Calculated properties

amorphous SiO2 with 4.1 OH per nm², tricarbonyl(1,3-cyclohexadiene)ruthenium adsorbed on a full inhibitor layer of acetic acid (bound by AcOH + OH* → C2H3O2* + H2O; 3.4 per nm²), less one molecule per cell,, 1.45 nm² cell
functional: transition-state theory on HSE06-D3(BJ)//r²SCAN+rVV10
remark: not checked against measurements; one patch of a glass that a learned potential made; the slab has a lower form; with estimated vibrations
Arrhenius activation energy of molecular desorption (250 °C): 0.58 eV
log10 of the rate constant of molecular desorption in s⁻¹ (150 °C): 11.1
log10 of the rate constant of molecular desorption in s⁻¹ (250 °C): 12.4